Calculated properties

PBEsol predicts that a fluorine dopant on an oxygen site in trigonal MnP2O6 (space group P-31m, #162) (site fraction 1/18) has a net spin magnetic moment per cell of 14.03 μ_B and a maximum local spin moment of 4.320 μ_B.
LDA predicts that the (110) cubic SnPd2Li surface (space group Fm-3m, #225) (film 6.6 angstroms in thickness) has a work function Φ of 4.41 eV.
MACE-MPA-0 (machine-learned potential) gives As substituting for Ge in GeSi7 (space group R3) (1 in 4) a substitution energy E_sub of -0.14 eV.
r2SCAN gives tetragonal ZrHfN2 (space group P4/mmm, #123) a crystallographic density Dx of 10.50 g/cc, a mean distance to the closest neighbouring atom of 2.275 Å, an average distance d_avg from Hf to the 6 nearest atoms of 2.275 Å and an average distance d_avg from Zr to the 6 nearest atoms of 2.275 Å.
r2SCAN predicts that a neutral vacancy on the aluminum sublattice in tetragonal AlScN2 (space group P-4m2, #115) (periodic cell with 32 atoms) has a computed largest spacing between adjacent energy levels near the Fermi level of 2.325 eV and a computed electronic gap between occupied and empty levels of 0.526 eV.
PBEsol gives trigonal CdAs2O6 (space group P-31m, #162) an E_form of -1.36 eV atom⁻¹.
RPBE gives geikielite (TiMgO3) (space group R-3, #148) (remark: doubtful: it includes the strain energy of another functional's geometry) an E_form of -2.76 eV atom⁻¹. In the lab, it shows a formation enthalpy of -3.2672 eV/atom.
r2SCAN+rVV10+SOC gives rhombohedral ReSTe (space group R3m, #160) an electronic density of states near the Fermi level (within about 0.2 eV) of 0.778 states/eV per atom and a ⟨vF⟩ of 2.643 10⁵ m/s.
GFN1-xTB (tight binding) predicts that monoclinic CSi3 (space group Pm, #6) has an electronic density of states near the Fermi level (within about 0.4 eV) of 0.188 states/eV per atom.
rSCAN predicts that a two-dimensional crystal of trigonal ScGe2SbSe5 (space group P3m1, #156) (1 ML) (remark: doubtful) has an EA of 4.14 eV.
HSE06 gives a two-dimensional crystal of Ga5AlTe5Se an ionisation energy of 5.70 eV.
PBE predicts that the (100) monoclinic NbTi2N3 surface (space group C2/m, #12) (film 19.4 angstroms in thickness) has a mean distance to the closest neighbouring atom of 2.099 Å, a slab thickness between the outermost nuclei of 17.43 Å and a closest atom–atom distance of 2.012 Å.
revPBE gives Cd3Zn3Se3TeS2 (space group Cm) an effective mass of electrons of 0.09 m_0.
Stillinger-Weber (force field) gives the (11-20) rhombohedral Cd5SSe4 surface (space group R3m, #160) (film 8.7 angstroms in thickness) a surface energy of 0.80 J m⁻².
PBEsol predicts that a lead dopant on an indium site in trigonal AlInScN3 (space group P3m1, #156) (-1.5% (0001) epitaxial strain, dopant fraction 1/4) (remark: doubtful: the moment doesn't fit the electron count, so bands are partly filled on this k-mesh) has a computed electronic gap between occupied and empty levels of 0.000 eV.
PBEsol gives trigonal GaIn2P3 (space group P3m1, #156) an a of 4.053 Å, a c of 9.962 Å, a crystallographic density Dx of 4.598 g/cc, a mean distance to the closest neighbouring atom of 2.447 Å and a closest atom–atom distance of 2.352 Å.